Simulation summary

With r2SCAN+rVV10, we obtain for Ra$_3$Nb$_2$S$_7$ (I4/mmm) a density of states at the Fermi level of 0.23 per eV per atom.